DFT results

Si (elemental silicon), Bi(Si) defect, charge +1 by GGA-PBEsol (remark: from a small supercell, whose images affect the defect strongly) => on-site force constant of Bi (in any direction) 11.4 eV/Å²